We ran HSE06 hybrid DFT on low-density amorphous InGaZnO4 (5.53 g/cm³) with an O vacancy (mean over 3 sites with 1 Ga + 2 Zn around the O site) (remark: a learned potential made the glass; not checked against measurements; the RPA puts such levels lower in energy; some of its traps are shallow in r2SCAN, and may ionise in a larger cell) and found that its transition level (+2/0) below E_c is -0.10 eV, its thermodynamic transition level ε(+2/0) measured downwards from the CBM, after any downhill hop in each charge state is -0.02 eV and its +2/0 thermodynamic charge-state transition level below the conduction band minimum, one site for both charges is -0.10 eV.
We ran HSE06 (relaxed in HSE06) on N_O in amorphous In-Ga oxide (In:Ga = 1:2) (at an O site originally bonded to Ga at 1.81 Å, Ga at 1.86 Å, In at 2.06 Å) (remark: a learned potential made the glass; not checked against measurements, and a related check on crystals missed; one site in one model) and found that its donor level (+1/0) below E_c is 1.23 eV, its acceptor level (0/-1) below E_c is 0.73 eV, its transition level (+1/-1) above E_v is 1.93 eV, its donor level (+1/0) above E_v is 1.68 eV and its acceptor level (0/-1) above E_v is 2.17 eV.
When nitrogen incorporated in place of oxygen in the amorphous In2O3 network (at an O site originally bonded to In at 2.09 Å, In at 2.14 Å, In at 2.17 Å) is calculated with r2SCAN meta-GGA (remark: a learned potential made the glass; not checked against measurements, and a related check on crystals missed; the RPA puts such levels lower in energy; one site in one model), the transition level (+1/-1) below E_c is -0.25 eV.
We ran DD-PBE0 on nitrogen substituting for oxygen in amorphous indium gallium zinc oxide (In:Ga:Zn = 3:2:1) (at an O site originally bonded to Ga at 1.85 Å, Ga at 1.97 Å, In at 2.25 Å, In at 2.63 Å) (remark: a learned potential made the glass; not checked against measurements, and a related check on crystals missed; a single hole may be bound too weakly; one site in one model; includes a lasting rearrangement of the glass) and found that its acceptor level (0/-1) below E_c is 1.63 eV and its acceptor level (0/-1) above E_v is 1.72 eV.
We ran HSE06 hybrid DFT on oxygen vacancy (V_O) in amorphous gallium zinc oxide with Ga:Zn = 1:5 (150-atom sample no. 5) (remark: a learned potential made the glass; not checked against measurements; the RPA puts such levels lower in energy) and found that its defect level +2/0 below E_C (positive = below the CBM), with each charge state at its minimum-energy site is 0.12 eV.
When interstitial O in amorphous In-Ga-Zn oxide (In:Ga:Zn = 2:1:3) (mean over sites) is calculated with HISS (remark: a learned potential made the glass; not checked against measurements, and a related check on crystals missed), the transition level (0/-2) below E_c is 1.14 eV and the transition level (0/-2) above E_v is 1.95 eV.
We ran HISS on O-vacancy defect in a-In-Ga-Zn-O of metal composition In:Ga:Zn = 2:3:1 (atomic) (174-atom sample no. 2) (remark: a learned potential made the glass; not checked against measurements) and found that its defect level +2/0 below E_C (positive = below the CBM), with each charge state at its minimum-energy site is 0.02 eV.